{"formula": "In2Al16Cu9Ag9", "sg": "Cm", "case": "far pair", "xc": "DFT (PBEsol)", "electronic DOS in a window of about ±0.4 eV centered on the Fermi energy [states/eV per atom]": 0.307, "defect pairing energy (negative when pairing is favourable) [eV]": -0.158}
{"formula": "CuCs4Br3", "sg": "Cmmm", "xc": "PET-MAD-S 1.6 (machine-learned potential)", "Hill shear modulus [GPa]": 5.15, "isotropic Young's modulus in the Voigt–Reuss–Hill (VRH) scheme [GPa]": 13.14, "Γ-point frequency of the computational cell's topmost phonon branch [cm^-1]": 74.87, "Poisson's ratio (Voigt–Reuss–Hill average)": 0.276, "isotropic aggregate V_P [km/s]": 2.167, "transverse sound velocity v_t of the polycrystalline aggregate [km/s]": 1.206}
{"formula": "CsRbAg2S6", "sg": "C2", "xc": "TASK", "average electron effective mass [m₀]": 0.84}
{"formula": "Ag7Al", "sg": "P4/mmm", "case": "neutral Ag vacancy (site 3 of 4), 32-atom cell, Ag-rich", "xc": "HSE06 hybrid DFT", "remark": "doubtful: it includes the strain energy of another functional's geometry", "ΔE_f [eV]": 0.80}
{"formula": "Sr3RaS4", "sg": "Cmmm", "xc": "r2SCAN meta-GGA", "calculated largest energy gap near the Fermi level [eV]": 2.776, "calculated highest occupied to lowest unoccupied eigenvalue gap [eV]": 2.776}
{"formula": "InZn2LaMg(100) surface", "sg": "I-4m2", "case": "6.6 Å film", "xc": "MS0", "E_vac − E_F [eV]": 3.63}
{"formula": "Zn2ZrGe2", "sg": "Cmcm", "case": "(100) surface, 7.6 Å film", "xc": "DFT (PBEsol)", "E_vac − E_F [eV]": 4.49}
{"formula": "ZnCuPt2Sc4(11-20) surface", "sg": "R-3m", "case": "6.9 Å film", "xc": "HSE06 hybrid DFT", "remark": "doubtful: it includes the strain energy of another functional's geometry", "surface energy [J m⁻²]": 1.36}
{"formula": "YAgSTe", "sg": "P21", "xc": "DFT (PBEsol)", "transverse sound velocity v_t of the polycrystalline aggregate [km/s]": 2.081, "θ_D^el [K]": 238.4}
{"formula": "Bi2ZnRa2", "sg": "Ibam", "xc": "DFT (PBEsol)", "remark": "doubtful: the gap is so narrow that the bands may be inverted", "reciprocal of the direction-averaged inverse hole effective mass [m₀]": 0.327}
{"formula": "2H-tin(IV) sulfide", "sg": "P-3m1", "xc": "evGW0@r2SCAN", "calculated largest energy gap near the Fermi level [eV]": 2.447, "calculated highest occupied to lowest unoccupied eigenvalue gap [eV]": 2.447, "experimental value": "band gap 2.3 eV (hexagonal)"}
{"formula": "FeCo4", "case": "(0001) film, about 8 Å thick ({111} on the underlying cubic axes), with Ni for the outermost Co", "xc": "WC", "E_vac − E_F [eV]": 4.00}
{"formula": "ZnMn4N3", "sg": "P63/mmc", "case": "oxygen incorporated on the nitrogen sublattice (site 1 of 2), 16.7% O", "xc": "DFT-LDA", "electronic DOS in a window of about ±0.4 eV centered on the Fermi energy [states/eV per atom]": 0.623, "spin polarization near E_F [%]": 8.83, "total magnetization of the cell [μB]": 24.46, "largest local magnetic moment (spin contribution) [μB]": 3.687}
{"formula": "C", "sg": "Fd-3m", "case": "neutral O interstitial, 54-atom cell, from the pure elements", "xc": "DFT-LDA", "remark": "doubtful: it includes the strain energy of another functional's geometry", "ΔE_f [eV]": 6.81}
{"formula": "HgZn3Pd4La2", "sg": "C222", "xc": "BEEF-vdW", "electronic DOS in a window of about ±0.4 eV centered on the Fermi energy [states/eV per atom]": 0.531, "enthalpy of mixing ΔH_mix from the I4/mmm end members LaPd2Zn2 and LaPd2Hg2 [meV atom⁻¹]": 5.578}
{"formula": "Pt3Ag5Ta", "sg": "Imm2", "xc": "DFT-LDA", "remark": "doubtful: it includes the strain energy of another functional's geometry", "E_form [eV per atom]": -0.10}